Simulation summary

transition-state theory on HSE06-D3(BJ)//r2SCAN+rVV10 gives the reaction OH* + MeSO3H → O3SMe* + H2O (MeSO3H = methanesulfonic acid) on a-SiO₂ slab with 4.1 surface OH per nm² (in-plane cell area 1.45 nm², pressure of the gas 10 Pa) (remark: r2SCAN+rVV10 missed its lab check on sticking probabilities; one patch of a glass that a learned potential made; the slab has a lower form) an activation energy for reaction out of the adsorbed state from the Arrhenius equation at 250 °C of 0.68 eV, a log10(k/s⁻¹) from the adsorbed state at 250 °C of 4.4, a log kb (base 10, backward reaction, s⁻¹) at 250 °C of 8.5 and a log10 of the reaction probability at 250 °C of -1.8.